Crystal & Space group & Method & Result \\
\hline
Pt₁₆BiAs & C2/m & DFT-PBEsol & atomic volume 15.6 Å³/atom \\
ErZrCo₂ & Fm3̄m & optB88-vdW+U+SOC & magnetization M 0.94 Bohr magnetons per atom \\